## Au2PtBa3 in Cmmm, no. 65
DFT-r2SCAN results
absorptive part of the interband relative permittivity at 0.5 eV: 11
absorptive part of the interband relative permittivity at 0.75 eV: 2.9
absorptive part of the interband relative permittivity at 1 eV: 4.0
absorptive part of the interband relative permittivity at 1.25 eV: 4.3
absorptive part of the interband relative permittivity at 1.5 eV: 4.5
absorptive part of the interband relative permittivity at 2 eV: 6.3

## IrZr3 in I-42m, no. 121
DFT-r2SCAN results
absorptive part of the interband relative permittivity at 0.5 eV: 103
absorptive part of the interband relative permittivity at 0.75 eV: 67
absorptive part of the interband relative permittivity at 1 eV: 54
absorptive part of the interband relative permittivity at 1.25 eV: 45
absorptive part of the interband relative permittivity at 1.5 eV: 36
absorptive part of the interband relative permittivity at 2 eV: 23

## Al6Zn2Mg in C2/m, no. 12
DFT-r2SCAN results
absorptive part of the interband relative permittivity at 0.5 eV: 206
absorptive part of the interband relative permittivity at 0.75 eV: 82
absorptive part of the interband relative permittivity at 1 eV: 40
absorptive part of the interband relative permittivity at 1.25 eV: 28
absorptive part of the interband relative permittivity at 1.5 eV: 25
absorptive part of the interband relative permittivity at 2 eV: 32

## Ni6Mg5Si in Immm, no. 71
DFT-r2SCAN results
absorptive part of the interband relative permittivity at 3 eV: 10
absorptive part of the interband relative permittivity at 5 eV: 5.1

## Sn2Pd4LaBa in P-6m2, no. 187
DFT-r2SCAN results
absorptive part of the interband relative permittivity at 3 eV: 6.9
absorptive part of the interband relative permittivity at 5 eV: 6.1

## AlInAg2Y4 in R-3m, no. 166
DFT-r2SCAN results
absorptive part of the interband relative permittivity at 0.5 eV: 50
absorptive part of the interband relative permittivity at 0.75 eV: 37
absorptive part of the interband relative permittivity at 1 eV: 18
absorptive part of the interband relative permittivity at 1.25 eV: 25
absorptive part of the interband relative permittivity at 1.5 eV: 22
absorptive part of the interband relative permittivity at 2 eV: 14

## TbFeSi in P4/nmm
DFT-r2SCAN results
absorptive part of the interband relative permittivity at 0.5 eV: 67
absorptive part of the interband relative permittivity at 0.75 eV: 38
absorptive part of the interband relative permittivity at 1 eV: 26
absorptive part of the interband relative permittivity at 1.25 eV: 23
absorptive part of the interband relative permittivity at 1.5 eV: 19
absorptive part of the interband relative permittivity at 2 eV: 15

## NiAg2O3 in P-3m1, no. 164
r2SCAN+U results
absorptive part of the interband relative permittivity at 0.5 eV: 55
absorptive part of the interband relative permittivity at 0.75 eV: 26
absorptive part of the interband relative permittivity at 1 eV: 14
absorptive part of the interband relative permittivity at 1.25 eV: 8.4
absorptive part of the interband relative permittivity at 1.5 eV: 5.3
absorptive part of the interband relative permittivity at 2 eV: 1.7